Calculated properties

| Compound | Space group | System | Theory | Computed band-gap energy [eV] |
|---|---|---|---|---|
| Co2Pt2Ni | Imm2, orthorhombic | biaxially strained by -2.25% in the (001) plane, cell otherwise fixed | GGA-PBEsol | 0.0 |
| MgNbRh2 | Fm-3m, cubic | in the MgNbFe2 lattice | HSE | 0.0 |
| Ti4NbW3Cu4 | P-1, triclinic | under 10 GPa pressure | GGA-PBEsol | 0.0 |
| BaZnPb6 | P4/mmm, tetragonal | - | HISS+SOC | 0.0 |